DFT results

isoferroplatinum (FePt₃) | r2SCAN (remark: not the ground state) | net moment: 1.2 μB per atom [measured: FePt3 (disordered, Fm-3m): saturation moment per atom = 1 μB (disordered by plastic deformation, 24.9 at.% Fe)]
trigonal Bi₅SbTe₆ (space group P3m1) | GFN1-xTB (tight binding) | lowest optical phonon at the zone centre (negative if imaginary): 12.06 cm⁻¹